crystal	case	functional	remark	Zr 3d5/2 CLS relative to the substrate component [eV]
clean monoclinic ZrO2(-111) slab	surface Zr atom (bonded to 6 O, and to O of the adsorbate; 1.4 Å below the adsorbate-free surface's top heavy atom; one of 2 alike) beside intact adsorbed O3, surface coverage 0.75 nm⁻²	PBEsol ΔSCF on r2SCAN+rVV10 geometries	its lab check passed, but had no case like this; less sure for a transition metal in a compound	-0.04